Computed values

With r²SCAN-D4//ωB97X-D3(BJ), we obtain for H⁻ formation from gaseous HfH3(SH) by electron-induced ion-pair dissociation, leaving HfH2(SH)⁺ (remark: not checked against measurements) a thermochemical threshold energy at 0 K of 9.74 eV. Calculations on Mo(NH3)I4* rearrangement to Mo(NH2)(HI)I3* over Mo/N-terminated β-Mo2N(001) with harmonic transition-state theory on optB88-vdW//rev-vdW-DF2 (remark: the same calculation in rev-vdW-DF2 missed its lab check on barriers; the program warned about an electronic state; close to its periodic image, so may depend on the cell's size; only an estimate, as no saddle converged; a reactant or product has no intact minimum) yield a log10 of the backward rate constant in s⁻¹ (300 °C) of -2.9. Calculations on the gas-phase dissociative ionization e⁻ + nBu → 1-C4H8 + H⁺ + 2 e⁻ (parent molecule: butyl radical) with ωB97M-V//ωB97X-D3(BJ) (remark: not checked against measurements) yield a thermochemical threshold energy at 0 K of 14.85 eV. Calculations on the reaction [C5H7O2]* + Mo(C6H6)2 → [C5H7O2]Mo(C6H6)* + C6H6 at a full inhibitor layer of acetylacetone (enol) (bound by Hacac + OH* → C5H7O2* + H2O; 3.6 per nm²), less one molecule per cell, on a-Al2O3 with an OH site density of 7.2 sites/nm² (1.11 nm² surface unit cell) with optB88-vdW//r²SCAN+rVV10 (remark: not checked against measurements; a lower path may exist; a structure isn't fully relaxed; an unconfirmed saddle; one patch of a glass that a learned potential made; the slab has a lower form) yield a transition-state energy (relative to the separated reactants) of 1.45 eV. With PBEsol on r²SCAN+rVV10 geometries, we obtain for a shorted capacitor of tetragonal (P4mm) BaTiO3 (001) between SrO-ended SrRuO3(001) electrodes (17 cation planes thick, ending in TiO2, at -0.6% biaxial strain, cubic perovskite SrRuO3 strained to fit the film, abrupt single-domain model) (remark: not checked against measurements; sensitive to spin; a band edge may be pinned at the Fermi level) an out-of-plane electric field in the film (negative if it opposes the polarization) of -2.5 MV/cm. Calculations on the Vac_Si–Vac_Si center in 4H-silicon carbide (space group P63mc) (on two quasi-cubic Si lattice sites, total spin moment 2 μB in the 0 charge state and 3 μB in the -1 charge state) with hybrid DFT (HSE06) (remark: the same atoms are lower as another defect; the spin is unsure; may be a broken-symmetry spin state; such barriers missed their lab check, and real ones can be far lower) yield a Marcus capture barrier (hole capture at charge -1) of 1.11 eV. Calculations on the F_i–Al_Ga center in InGaZnO4 (IGZO) (space group P2/m) (Ga and Zn ordered in rows, charge +2, spin 3/2, about C1 symmetry, nucleus: Ga with 5 O at 1.89 to 2.10 Å, 4.38 Å from the atom with the most spin) with hybrid DFT (HSE06) (remark: the isotropic part lacks core polarization) yield an isotropic ⁶⁹Ga hyperfine coupling a of -32.4 MHz and an axial ⁶⁹Ga hyperfine coupling b (A∥ = a + 2b) of -0.85 MHz. With hybrid DFT (HSE06), we obtain for Si on Ge's site next to interstitial H in diamond-cubic Ge (space group Fd-3m) (at the measured lattice, charge -1, C3v symmetry, local vibrational mode: the 2nd highest of 3, a bend or wag of H across its bond to Si, 2-fold degenerate) (remark: the cell may be too small) a harmonic wavenumber (64-site cell, one k-point) of 864 cm-1. With PBEsol ΔSCF on r²SCAN+rVV10 geometries, we obtain for a C atom (in C9H24HfN3; bonded to 2 H, N and C; one of 3 alike) of the adsorbed product of the step Hf(NEtMe)4 → Hf(NEtMe)3* + NEtMe* on clean (100)-oriented TiN surface (coverage 0.86 × 10¹⁴ cm⁻²) (remark: not checked against measurements; the product may have lower forms; the hole is probably overscreened in this small cell) a core-level C 1s binding-energy shift (relative to C bonded to 2 H, N and C in gaseous Hf(NEtMe)4, after adding the adsorbate-free surface's work function) of -1.38 eV. With r²SCAN ΔSCF, we obtain for an O atom (neighbours Ga at 1.89 Å (which has 5 O), In at 2.11 Å (6 O), In at 2.14 Å (5 O); 2.81 Å from the defect) at an O vacancy holding one H (charge -1; as H on metal; the missing O was bonded to 1 In and 2 Ga; nearest metals Ga at 1.9 Å, In at 2.0 Å, Ga at 2.4 Å, Ga at 3.4 Å and Ga at 3.6 Å) in amorphous In-Ga mixed oxide with a molar In-to-Ga ratio of 1:5 (remark: not checked against measurements; a learned potential made the glass; metals trap two of the electrons, and in HSE06 such forms are almost never as stable as charge +1; without the cell's charged background, about 0.2 eV higher per unit of positive charge) a core-level O 1s binding-energy shift (relative to its element's mean in the defect-free film) of -0.80 eV. With RPBE//rev-vdW-DF2, we obtain for the cyclo-C(CH2CH3)(O)CHCHCHCH adsorption structure on Co(0001) (remark: the same calculation in rev-vdW-DF2 missed its lab check) a formation energy (against CH4(g), H2O(g) and H2(g)) of 9.05 eV. Calculations on gaseous GeH2(iBu) (name: dihydrido(isobutyl)germanium) with binary-encounter-Bethe (BEB) theory on Hartree-Fock orbitals with an ωB97M-V threshold (remark: not checked against measurements) yield a total electron-impact ionization cross section at 8 eV of 0.0363 Å², a total electron-impact ionization cross section at 10 eV of 0.411 Å², a total electron-impact ionization cross section at 12 eV of 0.828 Å², a total electron-impact ionization cross section at 15 eV of 2.31 Å², a total electron-impact ionization cross section at 20 eV of 5.70 Å² and a total electron-impact ionization cross section at 30 eV of 10.6 Å². Calculations on the reaction O-H* + HfCp2Cl2 → O-Hf(C5H5)Cl2* + CpH (HfCp2Cl2 = dichlorobis(cyclopentadienyl)hafnium) at a full inhibitor layer of butanethiol (bound by BuSH + OH* → C4H9S* + H2O; 3.3 per nm²) on a-HfO2 with an OH site density of 6.7 sites/nm² (1.19 nm² surface unit cell) with r²SCAN+rVV10 (remark: not checked against measurements; a surface atom is drawn up, over an unknown barrier; from a constrained structure, not a true saddle; one patch of a glass that a learned potential made) yield a transition-state energy (relative to the separated reactants) of 1.44 eV, an activation barrier (from the adsorbed state) of 2.27 eV and a shift of the transition-state energy by the inhibitor (inhibited less uninhibited surface, each at its best site) of 2.15 eV. Calculations on CoCl2/CoSi(100) with mixed Co/Si termination with RPBE//rev-vdW-DF2 (remark: the same calculation in rev-vdW-DF2 missed its lab check on binding energies) yield a harmonic free energy of adsorption at 10 Pa (200 °C) of -1.21 eV, a harmonic free energy of adsorption at 10 Pa (300 °C) of -0.93 eV and a harmonic free energy of adsorption at 10 Pa (400 °C) of -0.66 eV. With LAK on r²SCAN geometries, we obtain for a Zn atom (bonded to 4 O; 3.14 Å from the defect) at an O vacancy (charge 0; the missing O was bonded to 2 Ga and 1 Zn; nearest metals Ga at 1.3 Å, Ga at 1.7 Å, Zn at 2.3 Å, Ga at 3.1 Å and Zn at 3.1 Å) in amorphous oxide with a metal composition of In:Ga:Zn = 1:3:6 (remark: such values missed their lab check; a learned potential made the glass) a quadrupole coupling C_Q of ⁶⁷Zn of -22.6 MHz. With r²SCAN + T-matrix and Boltzmann transport, we obtain for Y_B in c-boron arsenide (charge state 0, optimized geometry with off-center Y, similar to an interstitial-vacancy complex) (remark: this method missed its lab check) a lattice thermal conductivity at 300 K (1e17 defects/cm³) of 1400 W/(m K), a lattice thermal conductivity at 300 K (1e18 defects/cm³) of 1060 W/(m K), a lattice thermal conductivity at 300 K (1e19 defects/cm³) of 371 W/(m K) and a lattice thermal conductivity at 300 K (1e20 defects/cm³) of 93.6 W/(m K). With r²SCAN+rVV10, we obtain for polar orthorhombic Hf0.5Zr0.5O2 whose cation sites are 3.12% Al and 3.12% Sc, with 1.56% of the O sites vacant to compensate (0 GPa, Hf15Zr15AlScO63 quasirandom supercell, single configuration) (remark: not checked against measurements) a Hill bulk modulus of 208 GPa and a Hill shear modulus of 104 GPa. With HSE06 on r²SCAN geometries, we obtain for a Zn atom (bonded to 4 O; 3.43 Å from the defect) at an O vacancy (charge +2; the missing O was bonded to 1 In and 3 Zn; nearest metals Zn at 2.2 Å, In at 2.3 Å, Zn at 2.5 Å, Zn at 2.5 Å and Zn at 3.4 Å) in amorphous In-Ga-Zn oxide (In:Ga:Zn = 3:1:2) (remark: such values missed their lab check; a learned potential made the glass) a quadrupole coupling C_Q of ⁶⁷Zn of 26.4 MHz. With r²SCAN+rVV10//rev-vdW-DF2, we obtain for SiIOCH(CH2N(CH3)2)(CH3) at the Si-terminated NiSi2 (111) surface (remark: the same calculation in rev-vdW-DF2 missed its lab check) a formation energy (against CH4(g), NH3(g), H2O(g), SiH4(g), HI(g) and H2(g)) of 2.32 eV. Calculations on the reaction N-H* + ZnEt2 → N-ZnEt* + C2H6 (first ligand exchange) on AlN(10-10), with one NH2 on each top Al and one H on each top N (0.93 nm² cell) with HSE06-D3(BJ)//r²SCAN+rVV10 (remark: r2SCAN+rVV10 missed its lab check on barriers) yield an activation barrier (from the adsorbed state) of 0.60 eV, a transition-state energy (relative to the separated reactants) of -0.22 eV, a reverse barrier (from the adsorbed products) of 1.67 eV and an overall barrier (largest rise from any state to a later one, desorption included) of 0.60 eV. Calculations on an M-phase (P21/c) ZrO2 (011) film with 3 layers of metal ions and vacuum on both sides (pristine surface) with r²SCAN+rVV10 (remark: not checked against measurements) yield a mean cation Bader charge in cation layer 1 (counted from the face with the higher vacuum level) of 2.60 e, a mean cation Bader charge in cation layer 2 (counted from the face with the higher vacuum level) of 2.64 e and a mean cation Bader charge in cation layer 3 (counted from the face with the higher vacuum level) of 2.57 e. With detailed balance with unit sticking on rev-vdW-DF2, we obtain for adsorbed (CH3)3CNH2 on the Mo–Si-terminated t-MoSi2(110) surface (t = tetragonal) (remark: this method missed its lab check on binding energies) a log10 of the desorption rate constant in s⁻¹ (200 °C) of 3.5, a log10 of the desorption rate constant in s⁻¹ (300 °C) of 5.8 and a log10 of the desorption rate constant in s⁻¹ (400 °C) of 7.5. With LAK + Landauer transport, we obtain for the fcc Rh Σ3(111)[1-10] symmetric tilt GB (coherent twin) with P solute (on Rh sites, solute coverage 1.33 atoms/nm²) (remark: the same calculation in r2SCAN missed its lab check on pure metals' clean boundaries; may not be converged) a specific resistance added to the clean boundary's of 0.0831 fΩ m², a specific resistance of 0.150 fΩ m², a mean electron reflection probability of 25.2 % and a Landauer conductance per area of 1.674 ×10¹⁵ S/m². Calculations on a vacuum-separated Hf0.5Zr0.5O2 (010) slab containing 8 cation planes and constructed from the non-centrosymmetric orthorhombic structure (space group Pca2_1) (polar axis c, Hf and Zr in alternate planes, in-plane lattice relaxed, with areas as cut, bare) with one-shot HSE06 on r²SCAN+rVV10 orbitals and geometries (remark: not checked against measurements; the k-mesh can miss a band edge) yield an electron affinity (from the bulk band edge, mean of both faces) of 2.70 eV.